Simulation summary

When a Ta interstitial in 4H-SiC (4H polytype, charge +2, spin 1/2, about Cs symmetry, nucleus: C with 3 Si at 1.84 to 1.93 Å and 1 Ta at 2.03 Å, 2.03 Å from the atom with the most spin) is calculated with DD-PBE0 on HSE06 geometries, the ¹³C isotropic hyperfine parameter a$_{iso}$ is -6.71 MHz, the dipolar ¹³C hyperfine coupling constant T (A∥ = a$_{iso}$ + 2T) is 9.18 MHz and the integrated spin magnetization in the atom's Voronoi volume is 0.087 electrons.